First-principles data

Crystal  Symmetry  Case  Method  Remark  Hole mass (harmonic mean over directions) [m_e]
W2MoO9  Cmmm  +3% uniaxial strain along [001], other dimensions held  GGA-PBE  doubtful: the gap is so narrow that the bands may be inverted  1.838
ordered Hf0.5Zr0.5O2  P-4m2  -  vdW-DF2  doubtful  1.380
ordered W0.25Mo0.75S2  Imm2  +2% biaxial strain in the (010) plane  vdW-DF-C09  -  0.608
Al3PN2  Cmc21  -  PW91  doubtful  1.642
lanthanum trifluoride  Pnma  +1% uniaxial strain along [100], other dimensions held  GGA-PBE  doubtful: the result may have an error that comes from the set-up or the analysis  7.777
ordered Sc0.5In0.5N  Pna21  -  GGA-PBE  doubtful  2.838
LuGa2AlSe6  R3  -  optB88-vdW  -  0.853
Hf3TiO8  Amm2  -  GGA-PBE  doubtful  1.576